Computed values

## freestanding Hf0.5Zr0.5O2 membrane with (101) faces and 8 cation layers, derived from the polar oIII polymorph (Pca2_1), polar axis c, Hf and Zr in alternate planes, with 3 H2O taken up on each face and 1 × (H⁺ taken off on the positive face and H⁺ added on the negative face) per 37 Å² cell
r2SCAN+rVV10 results
remark: not checked against measurements
cation layer 4–5 spacing change vs. bulk (layer 1 at the positive polar face): 0.4 %
cation layer 5–6 spacing change vs. bulk (layer 1 at the positive polar face): -0.5 %
cation layer 6–7 spacing change vs. bulk (layer 1 at the positive polar face): 0.5 %